DFT results

Compound; Case; Functional; Remark; Initial-state Zn 1s binding-energy shift (relative to its element's mean in the defect-free film) [eV]; Initial-state Zn 1s binding-energy shift (relative to the same atom without the defect) [eV]
non-crystalline In–Ga–Zn oxide with [In]:[Ga]:[Zn] = 1:3:6; "Zn atom (bonded to 3 O; to 4 O without the defect; 1.99 Å from the defect) at an O vacancy holding one H (charge -1; as H on metal; the missing O was bonded to 1 In, 1 Ga and 2 Zn; nearest metals Zn at 1.5 Å, Ga at 1.7 Å, Zn at 2.0 Å, In at 2.6 Å and Ga at 3.5 Å)"; DFT-r2SCAN; "not checked against measurements; a learned potential made the glass; metals trap two of the electrons, and in HSE06 such forms are almost never as stable as charge +1; without the cell's charged background, about 0.2 eV higher per unit of positive charge; with the core hole its sign may differ"; 0.47; 0.84
a-InGaZnO₄ model prepared by cooling at 3 K/ps; "Zn atom (bonded to 4 O; 3.62 Å from the defect) at an O vacancy with one H 2.2 Å away (charge -1; as H on metal; the missing O was bonded to 2 Ga and 1 Zn; the metals nearest to the vacant site are Ga at 1.6 Å, Ga at 1.6 Å, Zn at 2.1 Å, Ga at 3.2 Å and Zn at 3.4 Å)"; DFT-r2SCAN; "not checked against measurements; a learned potential made the glass; metals trap two of the electrons, and in HSE06 such forms are almost never as stable as charge +1; without the cell's charged background, about 0.2 eV higher per unit of positive charge; with the core hole its sign may differ"; -0.21; -0.06
amorphous Ga-Zn oxide (Ga:Zn = 1:5); "Zn atom (bonded to 4 O; 3.91 Å from the defect) at interstitial H (charge +1; as a hydroxyl; nearest metals Zn at 2.3 Å, Zn at 2.4 Å, Zn at 2.4 Å, Ga at 2.6 Å and Zn at 3.1 Å)"; DFT-r2SCAN; "not checked against measurements; a learned potential made the glass; includes a lasting rearrangement of the glass; without the cell's charged background, about 0.2 eV higher per unit of positive charge; with the core hole its sign may differ"; 0.52; 0.05
amorphous In-Zn-O with In:Zn = 1:1; "Zn atom (neighbours O at 2.01, 2.01 and 2.04 Å; H at 1.68 Å; nearest metal Zn at 2.79 Å; 1.68 Å from the defect) at an O vacancy holding one H (charge +1; as H on metal; the missing O was bonded to 2 In and 2 Zn; nearest metals Zn at 1.9 Å, In at 2.1 Å, Zn at 2.6 Å, In at 3.0 Å and In at 3.6 Å)"; DFT-r2SCAN; "not checked against measurements; a learned potential made the glass; without the cell's charged background, about 0.2 eV higher per unit of positive charge; with the core hole its sign may differ"; 0.50; 0.48
amorphous In-Zn-O with In:Zn = 1:5; "Zn atom (neighbours O at 1.96, 1.96, 2.02 and 2.04 Å; nearest metal Zn at 3.10 Å; 2.66 Å from the defect) at interstitial H (charge +1; as a hydroxyl; nearest metals Zn at 2.4 Å, Zn at 2.4 Å, Zn at 2.5 Å, Zn at 2.6 Å and Zn at 2.7 Å)"; DFT-r2SCAN; "not checked against measurements; a learned potential made the glass; includes a lasting rearrangement of the glass; without the cell's charged background, about 0.2 eV higher per unit of positive charge; with the core hole its sign may differ"; -0.40; -0.29
amorphous In-Zn oxide (In:Zn = 2:1); "Zn atom (bonded to 4 O; 2.79 Å from the defect) at interstitial H (charge -1; as H on metal; nearest metals In at 1.9 Å, In at 2.0 Å, Zn at 2.5 Å, Zn at 2.8 Å and In at 3.0 Å)"; DFT-r2SCAN; "not checked against measurements; a learned potential made the glass; usually not the lowest form at this charge; without the cell's charged background, about 0.2 eV higher per unit of positive charge; with the core hole its sign may differ"; 0.21; 0.23
amorphous Ga-Zn oxide (Ga:Zn = 1:2); "Zn atom (bonded to 4 O; 3.52 Å from the defect) at an O vacancy holding two H (charge +2; as one H on metal and a hydroxyl; the missing O was bonded to 1 Ga and 3 Zn; nearest metals Ga at 1.7 Å, Zn at 2.1 Å, Zn at 2.3 Å, Zn at 2.9 Å and Ga at 3.4 Å)"; DFT-r2SCAN; "not checked against measurements; a learned potential made the glass; without the cell's charged background, about 0.2 eV higher per unit of positive charge; with the core hole its sign may differ"; 0.00; 0.04